Crystal & Symmetry & Theory & Spectral reflectance R(λ) at 450 nm [%] & Spectral reflectance R(λ) at 550 nm [%] & Spectral reflectance R(λ) at 633 nm [%] & Spectral reflectance R(λ) at 650 nm [%] \\
\hline
rhombohedral Ba2RhIrZn6 & R-3m & DFT (r2SCAN) & 35 & 43 & 35 & 35 \\
tetragonal CaLa2Al & P4/mmm & DFT (r2SCAN) & 52 & 56 & 61 & 61 \\